PBE+D3(BJ) run on hexagonal W3VS4Se4 (P-6m2, No. 187) finished: energy of formation = -0.75 eV per atom
DFT (r2SCAN) run on trigonal Pt2Al3 (P-3m1, No. 164), with -0.8% equibiaxial strain applied parallel to (0001) finished: density of states within about 0.4 eV of the Fermi level = 0.174 states/eV per atom
DFT (PBEsol) run on Ti2GaAs3 (P-6m2) finished: lattice constant a = 3.566 Å, lattice constant c = 9.754 Å
revPBE+D3(BJ) run on orthorhombic CaBi2(001) surface (Cmcm, No. 63), 4.5 Å thick layer finished: surface energy = 0.84 J/m²
DFT (PBEsol) run on PbS, isolated sheet finished: ionization potential = 4.31 eV
DFT (PBEsol) run on orthorhombic TiCoNi2Al2(010) surface (Amm2, No. 38), 6.2 Å thick layer finished: surface energy = 1.91 J/m²
DFT (LDA) run on rhombohedral Bi2Te2Se (R-3m, No. 166), isolated sheet, 2-layer slab finished: ionization potential = 5.25 eV
DFT (PBE) run on monoclinic CrHfCN (Cm, No. 8) finished: lattice constant a = 5.423 Å, lattice constant b = 3.173 Å, lattice constant c = 5.277 Å